Task: estimate the GGA-PBE result for a two-dimensional crystal of ordered W0.5Mo0.5O3 (space group Pmn2_1, #31) (1 layer) (remark: doubtful).
Answer: ionisation energy 8.81 eV

Task: estimate the GGA-PBE result for Fe2CoNi (space group P4/mmm, #123).
Answer: DOS near EF (about ±0.4 eV) 1.098 states/eV per atom, spin polarisation near the Fermi level -71.17 %, C11 184.9 GPa, C12 202.6 GPa, C13 167.7 GPa and C33 205.9 GPa

Q: What does LDA give for Pb4SnTe5 (space group R-3m, #166)?
A: The calculated largest gap near EF is 0.613 eV and the calculated gap between the highest occupied and lowest unoccupied levels is 0.613 eV.
In experiments on Pb0.8Sn0.2Te (alloy, Fm-3m), the band gap is 0.21 eV (300 K, p-type, electrolyte contact, near-surface region, capacitance-voltage extrapolation).

Q: What does GGA-PBE give for the (110) surface of ScInN2 (space group P4/mmm) (4.5 Å film)?
A: The calculated band gap is 0.15 eV.

Q: What does GGA-PBEsol give for neutral V_Co in layered LiCoO2 (space group R-3m, #166) (28-atom cell)?
A: The total spin moment per cell is 2.998 Bohr magnetons and the maximum local spin moment is 0.357 Bohr magnetons.

Q: What does GGA-PBE give for Hf3Zr4ON6 (space group P-1, #2) (close pair)?
A: The DOS near EF (about ±0.4 eV) is 0.346 states/eV per atom and the pair association energy (negative favors association) is 0.170 eV.

Task: estimate the LDA result for a two-dimensional crystal of NiPO3 (space group C2/m, #12) (2 layers) (remark: not the ground state).
Answer: ionisation energy 7.27 eV

Q: What does MACE-MPA-0 (machine-learned potential) give for Sn_Al (site 2 of 2) in GaAl2N3 (space group P3m1, #156) (1 in 8)?
A: The ΔE_sub is 3.71 eV.

Q: What does r²SCAN give for the (10-10) surface of h-ZrRuP (11.1 Å film)?
A: The DOS near EF (about ±0.2 eV) is 0.622 states/eV per atom.

Task: estimate the vdW-DF result for the (100) surface of TiPdSi2 (space group Pmn2_1, #31) (7.8 Å film).
Answer: work function 4.44 eV

Q: What does LAK give for neutral V_Mg (next to 3 S and 1 Se) in ordered MgS0.5Se0.5 (space group R3m, #160) (32-atom cell)?
A: The calculated largest gap near EF is 3.079 eV and the calculated gap between the highest occupied and lowest unoccupied levels is 0.406 eV.

Task: estimate the PET-MAD-S 1.6 (machine-learned potential) result for neutral V_Ta in Ta6C2N (space group P312, #149) (27-atom cell, from the pure elements).
Answer: defect formation enthalpy ΔHf 4.01 eV